First-principles data

At the MACE-MPA-0 (machine-learned potential) level, Va_{O}^{0} (next to 1 Mg, 2 Sn and 1 Zn) in Mg2SnZnO4 in Pm (32-atom supercell, elemental reference states) shows a formation enthalpy of 3.39 eV.
According to r2SCAN, Mg_{Sr}^{0} (14-fold site) in Sr3Mg4Au4 in Immm (33-atom supercell, elemental reference states) has a formation enthalpy of 1.49 eV.
According to r2SCAN, Va_{Ni}^{0} (next to 11 Ni and 1 Sb) in Ni8Sb in I4/mmm (27-atom simulation cell, Ni-rich chemical potentials) has a formation enthalpy of 1.40 eV.
According to LDA, Va_{Ge}^{0} in Ca3RhGa3Ge2 in P-62m (27-atom supercell, elemental reference states) (remark: doubtful: it includes the strain energy of another functional's geometry) has a formation enthalpy of 1.29 eV.
According to r2SCAN, a neutral Ga-on-Ag antisite in BaMg2AgGa in I4mm (25-atom cell, from the pure elements) has a formation enthalpy of -0.57 eV.
At the HSE06 level, Va_{Sn}^{0} (next to 4 Ge) in Sn3Ge8Si in Pmm2 (24-atom supercell, elemental reference states) (remark: doubtful: it includes the strain energy of another functional's geometry) shows a formation enthalpy of 2.94 eV.
At the PBEsol level, C_{i}^{0} in Y2PtGa8 in P4/mmm (44-atom supercell, elemental reference states) shows a formation enthalpy of 2.03 eV.
At the LDA level, O_{i}^{0} in scandium(III) selenide (Sc2Se3) in P-31c (40-atom simulation cell, Se-rich chemical potentials) (remark: doubtful: it includes the strain energy of another functional's geometry) shows a formation enthalpy of -2.24 eV.
According to r2SCAN, Va_{Mg}^{0} (11-fold site) in BaMg6Zn4 in P-6m2 (33-atom supercell, elemental reference states) has a formation enthalpy of 1.40 eV.
At the N12 level, Se_{Pt}^{0} (site 2 of 5) in ordered PtS0.8Se1.2 in P3m1 (60-atom supercell, elemental reference states) (remark: doubtful: it includes the strain energy of another functional's geometry) shows a formation enthalpy of 1.86 eV.
At the PET-MAD-S 1.6 (machine-learned potential) level, H_{i}^{0} in ZrRh5P in P4/mmm (28-atom supercell, elemental reference states) shows a formation enthalpy of -0.21 eV.
According to LDA, Va_{Al}^{0} (site 1 of 2) in barium thioaluminate (BaAl2S4) in P4/nbm (28-atom supercell, elemental reference states) (remark: doubtful: it includes the strain energy of another functional's geometry) has a formation enthalpy of 5.93 eV.
According to r2SCAN+D3(BJ)-ATM, I_{i}^{0} in SrCuO6I in P312 (27-atom supercell, elemental reference states) has a formation enthalpy of 2.60 eV.
According to r2SCAN+SOC, Va_{Ta}^{0} in Ta3W in R-3m (32-atom simulation cell, W-rich chemical potentials) (remark: doubtful: it includes the strain energy of another functional's geometry) has a formation enthalpy of 3.40 eV.
At the PET-MAD-S 1.6+D3(BJ) (machine-learned potential) level, S_{Se}^{0} (site 2 of 3) in Cd5SSe3Te in Cm (30-atom supercell, elemental reference states) shows a formation enthalpy of -0.18 eV.
At the HSE06 level, Na_{i}^{0} in NaRuBi2O6 in R3 (30-atom supercell, elemental reference states) (remark: doubtful: it includes the strain energy of another functional's geometry) shows a formation enthalpy of -0.68 eV.